Task: estimate the r²SCAN+rVV10 result for originally adsorbate-free Si(111) in the (2×2) adatom/rest-atom reconstruction, with 10.4 F nm⁻² added by adsorption (periodic surface cell, 1.53 nm² in area) (remark: a rebuilt layer, which a real surface needn't reach; from a provisional projection).
Answer: initial-state average ICOHP of the back bonds to Si left unbroken, for surface Si that gains 1 added F neighbours -5.13 eV and mean ICOHP of the intact Si–Si back bonds after modification, for surface Si bonded to 1 added F -5.69 eV